Calculated properties

Task: estimate the HSE06 result for La$_{2}$BeGeO$_{6}$ (Fm-3m).
Answer: computed least direct gap 5.00 eV

Task: estimate the r2SCAN result for ZrSiSb (P4/nmm).
Answer: mean energy of a set of vacancies 2.49 eV

Task: estimate the r2SCAN result for Sm$_{3}$Fe$_{4}$Ge$_{13}$ (P4$_{2}$/mmc).
Answer: energy of formation -0.21 eV/atom

Q: What does r2SCAN+rVV10 give for HfSb5Se12 (P-1)?
A: The volume is 28.4 Å³/atom.

Q: What does r2SCAN give for the K$_{17}$CuC$_{18}$O$_{18}$N$_{18}$(001) surface (C2)?
A: The surface energy is 0.31 J/m2.

Task: estimate the r2SCANh result for BaMg$_{5}$Ge$_{3}$ (Pnma).
Answer: computed band gap 0.50 eV

Task: estimate the r2SCAN result for CsBeNbSe4 (I-4).
Answer: net moment 0.00 μB/atom

Q: What does r2SCAN+rVV10 give for CdAlSbS (R3m)?
A: The energy of formation is -0.56 eV/atom.

Task: estimate the derived from HSE06, and from the study of self-trapping (r2SCAN, with the carrier's self-interaction removed) result for Li$_{7}$Cu(SO$_{4}$)$_{4}$·4H$_{2}$O (P1).
Answer: computed band gap less the depth of the self-trapped hole's level 1.78 eV

Q: What does r2SCAN+U give for Na$_{2}$CaLa$_{2}$V$_{3}$O$_{13}$ (P2$_{1}$/m) (remark: the magnetic order is undecided)?
A: The largest atomic moment is 0.85 μB, the magnetisation is 0.04 T and the lead of parallel spins over the best other order is 0.0 meV per magnetic atom.

Task: estimate the r2SCAN result for MgNbO$_{3}$ (R3c).
Answer: shear modulus 86 GPa and Young's modulus 222 GPa

Q: What does r2SCAN give for the LiSrLa$_{3}$ZnSb$_{2}$O$_{12}$(011) surface (P2$_{1}$)?
A: The surface energy is 1.04 J/m2.

Task: estimate the r2SCAN result for the V$_{2}$W(113) surface (Cmme).
Answer: work function 4.84 eV

Task: estimate the r2SCAN+U result for Mn$_{2}$WO$_{6}$ (P4$_{2}$/mnm).
Answer: bulk modulus 183 GPa

Q: What does r2SCAN give for the (11-22) surface of TiTa4N5 (P-62m)?
A: The surface energy is 2.97 J/m2.

Q: What does r2SCAN give for Ag$_{3}$AlF$_{6}$ (C2/m)?
A: The shear modulus is 15 GPa and the Young's modulus is 43 GPa.